First-principles data

Crystal	Symmetry	Case	observed	Method	Remark	Result
rhombohedral ordered ZnSn0.5Ge0.5O3	R3	-	-	SevenNet-l3i5 (machine-learned potential)	-	C44 71.92 GPa
WMo2N3	Cmc21	-	-	DFT (r2SCAN)	-	a-axis lattice constant 2.844 Å; b 14.81 Å; c 5.720 Å; density 11.51 g/cm³; mean nearest-neighbour distance 2.166 Å; shortest N–neighbor distance in the first coordination shell 2.152 Å
rhombohedral CdGeP2	R3m	+3% biaxial strain in the (0001) plane, other dimensions held	-	DFT (PBEsol)	doubtful	mean carrier speed at the Fermi energy 3.429 10⁵ m/s
rhombohedral CdMn3Te4	R3m	+1.6% biaxial strain in the (0001) plane	-	DFT (PBE)	-	calculated Eg 0.20 eV
merenskyite (PdTe2)	-	at 4 GPa	PdTe2 (CdI2 type, P-3m1) at ambient pressure: melting point 740 °C	DFT (r2SCAN)	-	electronic DOS in a window of about ±0.2 eV centered on the Fermi energy 0.453 states/eV per atom; mean carrier speed at the Fermi energy 7.113 10⁵ m/s; melting temperature 1134 K
cubic V2MoRu	Fm-3m	at 1.5 GPa	-	SCAN	-	electronic DOS in a window of about ±0.2 eV centered on the Fermi energy 0.393 states/eV per atom
gamma-MoC	P-6m2	-	-	DFT (PBEsol)	-	electronic DOS in a window of about ±0.2 eV centered on the Fermi energy 0.212 states/eV per atom; mean carrier speed at the Fermi energy 5.664 10⁵ m/s; Voigt–Reuss–Hill shear modulus 258.6 GPa; VRH Young's modulus 630.2 GPa; C11 657.9 GPa; C12 224.5 GPa
tetragonal ordered Mg0.75Zn0.25O	P4/mmm	-	-	DFT (r2SCAN)	-	atomic volume 9.4 Å³/atom
Li5NCl2	R-3m	at 3 GPa	-	HSEsol	-	calculated minimum direct band gap 3.417 eV
trigonal PtTa4C4Sn	P3m1	at 1.5 GPa	-	DFT (PBEsol)	-	atomic volume 15.4 Å³/atom
orthorhombic Cd3Sn5Se8	Fmm2	-	-	rev-vdW-DF2	doubtful	electronic DOS in a window of about ±0.4 eV centered on the Fermi energy 0.216 states/eV per atom
NbMo3	Cmmm	-	-	DFT (r2SCAN)	-	electronic DOS in a window of about ±0.2 eV centered on the Fermi energy 0.472 states/eV per atom; mean carrier speed at the Fermi energy 7.441 10⁵ m/s
tetragonal ordered PbHf0.5Ti0.5O3	P4mm	-	-	DFT (PBEsol)	doubtful	me* 0.97 m_0
MnFePt6	P4/mmm	+0.5% biaxial strain in the (100) plane	-	DFT (PBEsol)	-	c 7.782 Å; density 18.32 g/cm³; mean nearest-neighbour distance 2.723 Å; shortest Mn–neighbor distance in the first coordination shell 2.732 Å; longest Mn bond length in the first coordination shell 2.763 Å
ScTaO4	P-4m2	at 1.5 GPa	-	DFT (PBEsol)	-	atomic volume 10.3 Å³/atom
trigonal ordered AlTe0.5Se0.25S0.25	P3m1	-	-	PET-OMat-S+D3(BJ) (machine-learned potential)	-	C44 7.16 GPa; νH 0.258
tetragonal ordered Cd0.25Zn0.75Te	P-4m2	-	-	DFT (PBEsol)	-	a-axis lattice constant 4.358 Å; c 12.40 Å; density 5.775 g/cm³; mean nearest-neighbour distance 2.655 Å
monoclinic Ta6MnCoC8	C2/m	+2% biaxial strain in the (100) plane	-	DFT (PBEsol)	-	longest Co bond length in the first coordination shell 2.067 Å; strain perpendicular to the (100) plane -1.759 %
YSc2Al2N5	I4mm	-	-	DFT (LDA)	-	E_form -1.75 eV per atom
monoclinic ordered InP0.2As0.6Sb0.2	Cm	-	-	DFT (r2SCAN)	-	a-axis lattice constant 14.43 Å; b 4.357 Å; c 10.66 Å; density 5.420 g/cm³; mean nearest-neighbour distance 2.631 Å; lattice angle β of the conventional cell 119.5 degrees
Fe2O3	R-3c	-4.5% biaxial strain in the (0001) plane, other dimensions held	unstrained Fe2O3 (maghemite (γ)): saturation moment per atom 0.5 μB	DFT (PBEsol)	-	net spin moment 0.40 Bohr magnetons per atom
NiO	-	atomically thin sheet, +1.5% biaxial strain in its plane	-	rigid-ion Morse (force field)	-	E_strain 9.044 meV atom⁻¹; average in-plane stress σ2D (+ tensile, − compressive) 2.298 N/m
cubic BN	F-43m	+3% biaxial strain in the (111) plane	unstrained BN (zincblende, F-43m): static permittivity 7.1	DFT (PBE)	-	static relative permittivity 7.3
Fe9Co5Ni2	P4/mmm	-	-	DFT (PBEsol)	-	E_form 0.01 eV per atom
tetragonal KLaSn2O6	P4/mmm	at 5 GPa	-	DFT (PBE)	-	a-axis lattice constant 4.049 Å; c 8.177 Å; density 6.335 g/cm³; mean nearest-neighbour distance 2.185 Å; shortest O–neighbor distance in the first coordination shell 2.007 Å; longest O bond length in the first coordination shell 2.081 Å
cubic ordered NaI0.75Cl0.25	Pm-3m	-	-	DFT (PBE)	-	me* 0.31 m_0
Ta2WN3	P-6	-	-	PET-OMAD-S (machine-learned potential)	-	E_form -0.97 eV per atom
monoclinic In5ScN6	Cm	-	-	hybrid DFT (HSE06)	-	calculated Eg 1.30 eV
orthorhombic LaYO3	Pnma	-	-	HSE06@PBE	-	calculated Eg 7.07 eV
rhombohedral ordered In0.8Ga0.2Bi	R3m	-	-	DFT (PBE)	-	atomic volume 38.9 Å³/atom
SnPtSe4	P-3m1	-	-	vdW-DF-cx	-	atomic volume 23.4 Å³/atom
trigonal HfTiSn3S5Se5	P3m1	-0.75% biaxial strain in the (0001) plane	-	PBE+D3(BJ)	-	atomic volume 22.8 Å³/atom